low-cristobalite SiO2(101) carrying 4.9 single silanol (≡Si–OH) sites per nm², etch step (*O)GeF3 + HCl(g) → *OH + GeClF3(g) (HCl breaking the last Ge-O back bond; once the site has reacted with 2 HF; Ge in place of the reacting Si atom; the site also has a dative bond to *OH), simulation cell of 1.63 nm²; HSE06-D3(BJ)//r2SCAN+rVV10; computed gap of the thin slab with its surface states (before the step): 6.71 eV; highest occupied level of the slab (before the step, relative to vacuum): -8.94 eV; lowest unoccupied level of the slab (before the step, relative to vacuum): -2.24 eV; computed gap of the thin slab with its surface states (after the step, with any gaseous product gone): 7.46 eV; highest occupied level of the slab (after the step, with any gaseous product gone, relative to vacuum): -9.00 eV; lowest unoccupied level of the slab (after the step, with any gaseous product gone, relative to vacuum): -1.54 eV